Simulation summary

compound & symmetry & case & functional & remark & local moment on the Co atom (charge +1, in its PAW sphere) [μB] & local moment on the Co atom (charge 0, in its PAW sphere) [μB] & local moment on the Co atom (charge -2, in its PAW sphere) [μB] \\
\hline
silicon carbodiimide nitride (Si₂CN₄) & Aea2, no. 41 & point defect Coᵢ & r²SCAN & a lower state may be missing & 1.85 & 1.21 & 1.04 \\